Computed values

[DFT-r2SCAN] tetragonal Pt4Pd4Mg in I4/mmm: per-atom electron population of the occupied Pd(4d) states = 9.3, occupied Pd 4d band center relative to the Fermi level = -2.76 eV, per-atom electron population of the occupied Pt(5d) states = 9.0, occupied Pt 5d band center relative to the Fermi level = -3.06 eV
[DFT-r2SCAN] monoclinic Ir8Rh2Fe in C2/m: per-atom electron population of the occupied Fe(3d) states = 6.5, occupied Fe 3d band center relative to the Fermi level = -3.54 eV, per-atom electron population of the occupied Rh(4d) states = 8.2, occupied Rh 4d band center relative to the Fermi level = -3.33 eV, per-atom electron population of the occupied Ir(5d) states = 7.8, occupied Ir 5d band center relative to the Fermi level = -3.79 eV
[DFT-r2SCAN] cubic InPdMgSc in F-43m: per-atom electron population of the occupied Sc(3d) states = 1.9, occupied Sc 3d band center relative to the Fermi level = -1.81 eV, per-atom electron population of the occupied Pd(4d) states = 9.4, occupied Pd 4d band center relative to the Fermi level = -3.06 eV, per-atom electron population of the occupied In(5s) states = 1.4, occupied In 5s band center relative to the Fermi level = -6.00 eV
[DFT-r2SCAN] BaCaAg2P2 in P-3m1: per-atom electron population of the occupied Ba(5p) states = 6.0, mean energy of the filled barium 5p states measured from the valence band edge = -14.05 eV, per-atom electron population of the occupied Ag(4d) states = 9.8, mean energy of the filled silver 4d states measured from the valence band edge = -5.52 eV, per-atom electron population of the occupied P(3p) states = 4.7, mean energy of the filled phosphorus 3p states measured from the valence band edge = -2.84 eV
[r2SCAN+rVV10] monoclinic C14H18Cl2N2S2 in P21/c: per-atom electron population of the occupied S(3p) states = 4.0, mean energy of the filled sulfur 3p states measured from the valence band edge = -2.11 eV, per-atom electron population of the occupied Cl(3p) states = 5.7, mean energy of the filled chlorine 3p states measured from the valence band edge = -0.88 eV
[DFT-r2SCAN] trigonal InAg10Mg6 in P-31m: per-atom electron population of the occupied Ag(4d) states = 9.9, occupied Ag 4d band center relative to the Fermi level = -5.12 eV, per-atom electron population of the occupied In(5s) states = 1.6, occupied In 5s band center relative to the Fermi level = -5.54 eV, per-atom electron population of the occupied In(5p) states = 3.2, occupied In 5p band center relative to the Fermi level = -2.46 eV
[r2SCAN+rVV10] C11H14N3O5P in P-1: per-atom electron population of the occupied C(2p) states = 2.8, mean energy of the filled carbon 2p states measured from the valence band edge = -4.61 eV, per-atom electron population of the occupied H(1s) states = 0.6, mean energy of the filled hydrogen 1s states measured from the valence band edge = -5.17 eV, per-atom electron population of the occupied P(3p) states = 1.3, mean energy of the filled phosphorus 3p states measured from the valence band edge = -6.03 eV
[DFT-r2SCAN] orthorhombic Au14CrSb in Amm2: per-atom electron population of the occupied Sb(5p) states = 3.5, occupied Sb 5p band center relative to the Fermi level = -4.43 eV